DFT results

rutile SnO₂ [P4₂/mnm, No. 136], Ag-on-Sn substitution, charge -1, spin 1, about D2h symmetry, nucleus: Sn with 6 O at 2.02 to 2.08 Å, 3.19 Å from the atom with the most spin, mean of 2 alike; HSE06 (remark: the isotropic part lacks core polarization); smallest-magnitude principal value of the ¹¹⁹Sn hyperfine tensor 100 MHz; principal ¹¹⁹Sn hyperfine coupling constant of intermediate magnitude 106 MHz; largest-magnitude ¹¹⁹Sn A-tensor principal component 107 MHz
P-doped amorphous SiO2 (PSG) with eight Si atoms for every P atom (simulation cell Si₃₂P₄O₇₄), reaction P-O + H2S → P-SH + H-O of one molecule with one P-O bond, scissile P–O bond of 1.59 Å, picked for low TS and product energy, attacked P bound to 4 O, leaving O bound to 1 P and 1 Si at an angle of 136° to the bond; r²SCAN on r²SCAN+rVV10 geometries (remark: not checked against measurements; the glass is a bond-switching model); relative energy ΔE of the reactant complex (free gas + empty glass = 0) -0.02 eV
N on Si's site with added H near the interface of pseudomorphic Si0.75Ge0.25 on Si(001), z = 7.2 Å into Si, with z = 0 at interface 1; HISS (remark: one site in one model; shallow levels aren't counted); stable charge from the valence band maximum to the conduction band minimum of Si₀.₇₅Ge₀.₂₅ 0.00 e
AlN, native N interstitial paired with an Y-on-Al substitution, charge +2, spin 1/2, about C1 symmetry, nucleus: Al with 4 N at 1.83 to 2.00 Å, 2.49 Å from the atom with the most spin; PBEsol on HSE06 geometries; quadrupole coupling constant C_Q(²⁷Al) 21.3 MHz; spin density integrated over the atom's Voronoi cell 0.020 electrons
amorphous ternary oxide containing indium and zinc in a mole ratio of 5 to 1, In atom (bonded to 6 O at 2.13 to 2.42 Å), defect-free, melt-quenched sample 6; r2SCAN (remark: such values missed their lab check, which had only other elements; a learned potential made the glass); ¹¹⁵In quadrupole coupling C_Q (eQV_zz/h) 235 MHz; quadrupolar asymmetry 0.16
single Sn adatom at an A step (with a square microfacet) of Re(0001); RPBE; total-energy difference, adatom at the base of the step minus adatom on the terrace -0.931 eV
cubic Y₂O₃ [Ia3̄, No. 206], vacancy on the Y sublattice, 6-coordinate Y site, mean Y–O bond length 2.28 Å, spin-only moments 1 μB (charge -2) and 0 μB (charge -3); HISS (remark: one charge is never the lowest (negative U); the host also self-traps holes; such barriers missed their lab check, and real ones can be far lower); Marcus activation energy for hole capture by the defect in charge state -3 0.11 eV
a-In–Ga–Zn–O with cation ratio In:Ga:Zn = 1:4:1, O atom (bonded to 1 In and 2 Ga; 3.46 Å from the defect) at interstitial H (charge -1; as a hydroxyl; nearest metals Ga at 2.5 Å, Ga at 2.6 Å, In at 2.8 Å, Ga at 2.8 Å and Ga at 3.6 Å); HSE06 on r²SCAN geometries (remark: such values missed their lab check; a learned potential made the glass; metals trap two of the electrons, and in HSE06 such forms are almost never as stable as charge +1); ¹⁷O quadrupolar coupling constant C_Q 4.86 MHz
amorphous In-Ga-Zn oxide (In:Ga:Zn = 1:1:4), O atom (bonded to 2 In and 2 Zn; 2.79 Å from the defect) at an O vacancy with one H 3.6 Å away (charge -1; as H on metal; the missing O was bonded to 2 In and 2 Zn; the metals nearest to the vacant site are In at 1.8 Å, In at 2.1 Å, Zn at 2.3 Å, Zn at 2.4 Å and In at 3.5 Å); LAK on r²SCAN geometries (remark: such values missed their lab check; a learned potential made the glass; it may ionize in a larger cell; metals trap two of the electrons, and in HSE06 such forms are almost never as stable as charge +1; the sign means little, as η is near 1); ¹⁷O quadrupolar coupling constant C_Q 3.37 MHz
TiSi [Pnma, No. 62], site-exchange disorder, Bragg–Williams order parameter 0.50, with 1 for perfect order and 0 for complete disorder, initialized ferromagnetically; PBEsol (remark: the lattice partly rebuilt itself on relaxing; a cell changed shape, which a film might not allow; relaxed without spin); density 4.20 g/cc; volumetric strain with respect to the ideal crystal with an equal number of sites (error bar of at least 0.5 percentage points) 3.5 %
reaction Ti(CH3CH(CH3)O)3* → Ti(CH3CH(CH3)O)2* + CH3CH(CH3)O* on Si/Ti-terminated C54-TiSi2(131) (axes a < b < c); harmonic transition-state theory on optB88-vdW//rev-vdW-DF2 (remark: the same calculation in rev-vdW-DF2 missed its lab check on barriers; the barrier may be too low, as DFT didn't follow the whole path); log10 of the forward rate coefficient in s⁻¹ at 200 °C -1.8; log10 of the forward rate coefficient in s⁻¹ at 300 °C 0.7; log10 of the forward rate coefficient in s⁻¹ at 400 °C 2.5; log10 of the reverse reaction rate per site in s⁻¹ at unit coverages and 300 °C 2.8
polar o-HfO₂ with 6.25% of the cations replaced by Gd and 1.56% of the O sites left vacant as compensation, (001) epitaxial film, biaxial strain of -3%, alloy modelled by one Hf₃₀Gd₂O₆₃ SQS, spatially uniform switching via a tetragonal structure; HSE06 on r²SCAN+rVV10 geometries (remark: 4f levels left out); calculated energy gap (at the transition state) 5.16 eV